First-principles data

With HSE, we obtain for the (10-10) surface of La2Cu3Si (P63/mmc) (4.8 Å film) an average DOS within approximately ±0.2 eV of the Fermi level of 0.719 states/eV per atom.